DFT results

## trigonal HfTiPtS₆ [P3m1]
rev-vdW-DF2 results
calculated bandgap: 0.2 eV

## tetragonal Co₂Al₃ [I4/mmm], at p = 3 GPa
BLYP results
DOS near E_F (about ±0.2 eV): 0.453 states/eV per atom
spin polarisation in the vicinity of the Fermi level: -3.23 %
largest local magnetic moment (spin contribution): 0.513 Bohr magnetons

## CrPd6Au2 [C2/m]
PBEsol results
volume per atom: 15 Å^3/atom

## tetragonal KLaCl₄ [P4/mmm]
BEEF-vdW results
bulk modulus B_0: 28 GPa

## monoclinic SnC₂O₄ [C2/c], under biaxial strain of -1.5% in the (001) plane
GLLB-SC results
calculated bandgap: 3.8 eV

## tetragonal NaCaIrH₆ [P4/nmm], under biaxial strain of +1.6% in the (001) plane
HSE06 results
unit-cell parameter a: 5.226 Å
unit cell dimension c: 7.188 Å
density: 4.421 g/cm³
average nearest-neighbor distance: 1.871 Å
minimum distance from Ca to its nearest neighbors: 2.528 Å
maximum first-shell bond length around calcium: 2.613 Å

## monoclinic In₃Al₂N₃As₂ [Cm]
PET-OMat-S (machine-learned potential) results
Θ_D (elastic): 355.3 K

## monoclinic C₄H₃OsO₄P [Cc], lattice parameters set to C₄H₃FeO₄P values
r2SCAN+D3(BJ) results
remark: doubtful: two programs disagree under rVV10
harmonic mean of the directional hole effective masses: 4.416 m_0